DFT results

rev-vdW-DF2 run on Mg2Y2LuIn (P-3m1), -1.5% biaxial strain in the (0001) plane finished: density of states within about 0.2 eV of the Fermi energy = 0.834 states/eV per atom
HSE06 run on Ag1 Ga1 Sc1 (P-6m2, No. 187) finished: elastic stiffness coefficient c13 = 51.75 GPa, elastic stiffness coefficient c33 = 119.5 GPa, elastic stiffness coefficient c44 = 45.21 GPa, Hill-averaged Poisson ratio = 0.259, longitudinal wave velocity of the polycrystalline aggregate = 4.885 km/s, transverse wave speed cT in a polycrystalline solid = 2.785 km/s
HSEsol run on SnSi5 (Cmc21) finished: theoretical smallest direct gap = 0.831 eV
LDA run on F6 Hf1 Sr1 (Fm-3m, No. 225), started as R-3 finished: theoretical VBM–CBM gap = 7.05 eV
PET-OMat-S (machine-learned potential) run on Ga4 In2 P3 Sb3 (P3m1, No. 156) finished: bulk modulus K = 49 GPa
vdW-DF2 run on Ag2 Au1 C6 Li1 Na2 (C2, No. 5) finished: atomic volume = 20.6 Å^3/atom
r2SCAN run on Li2SiSe3 (Cc) (remark: without LO-TO splitting) finished: maximum zone-center phonon frequency (no LO-TO splitting) = 480 cm-1
r2SCAN run on ordered Al₁.₅Ga₀.₅NAs (Cmm2, No. 35) finished: enthalpy of formation = -0.60 eV per atom
HSE06 run on As1 Cu1 Na2 (Cmcm, No. 63), -2% uniaxial strain along [001] finished: lattice parameter a = 8.846 Å, b lattice parameter = 7.256 Å, unit cell dimension c = 5.232 Å, ρ_calc = 3.648 g/cc, mean NN distance = 2.680 Å, shortest As nearest-neighbour distance = 2.340 Å
TPSS run on BeAg2SnTe4 (I-42m) finished: density of states within about 0.2 eV of the Fermi energy = 0.149 states/eV per atom
MS2 run on Ba1 Na1 Sb1 (F-43m, No. 216) finished: enthalpy of formation = -0.83 eV per atom
rVV10 run on Ba1 K1 Sb1 (P4/nmm, No. 129) finished: enthalpy of formation = -0.71 eV per atom